substitutional Si on an Mo site at the coincidence interface between tetragonal MoSi2(110) and Ru(0001) (one antisite atom per 1.24 nm², matched at 7:19 surface cells, rotated by 4.2°, Ru strained by 1.6% and 1.3%) was studied in RPBE (remark: the same calculation in r2SCAN missed its lab check; an idealized interface, with no sites tried inside the Ru; a lower structure may exist; a lower, rearranged form isn't counted; the conductor would break within itself first), where its Rice-Wang change in the work of separation per antisite atom (negative if embrittling) (antisite atom on the Ru fracture surface) equals -1.34 eV.